NiAl (CsCl-type) Σ7(321)[-111] STGB with P substituted for Al, 1.09 solute atoms per nm²
functional: r²SCAN
remark: not checked against measurements
segregation energy from the same sort of site in bulk NiAl (negative if bound) (most stable site): -1.02 eV